Q: What does rev-vdW-DF2 give for the reaction RhCl(PF3)2* + B* → Rh(PF3)2* + BCl* on Rh(111) precovered with 23.5 B per nm² (1.57 nm² cell) (remark: the layer has a lower arrangement that the search missed; the barrier may be far too high, as the path may not begin at the reactant's lowest pose; the surface itself rearranges; the layer rearranges into a higher form than its reference, and a lower one may exist; the search may have missed a lower arrangement of the layer)?
A: The Rh-Cl distance in the transition state (breaking bond) is 2.53 Å, the Cl-B distance in the transition state (forming bond) is 2.44 Å, the magnitude of the transition state's imaginary frequency (rigid slab) is 59 cm-1, the net Bader charge on the adsorbate in the transition state is 0.14 e and the zero-point correction to the forward barrier is -0.03 eV.